Computed values

- freestanding (010)-oriented HfO₂ thin film 6 cation layers thick, cut from the ferroelectric orthorhombic Pca2_1 phase, polar axis c, 2×1 cell, bare, doped with 1 Ti for Hf per 53 Å² cell, dopants in the second cation layer at the face with the higher vacuum level before doping: r2SCAN on r2SCAN+rVV10 geometries (remark: the same calculation in r2SCAN+rVV10 missed its lab check) E_seg (vs. middle of the film, negative = favorable) -0.433 eV per Ti
- a free-standing (001) film of 6 cation layers cut from antipolar orthorhombic (Pbca) ZrO2, indexed on a 10.1 × 5.3 × 5.1 Å cell, bare, doped with 1 Ti for Zr per 53 Å² cell, dopants in the second cation layer: r2SCAN+rVV10 (remark: this method missed its lab check; includes a lasting rearrangement of the host) E_seg (vs. middle of the film, negative = favorable) -0.190 eV per Ti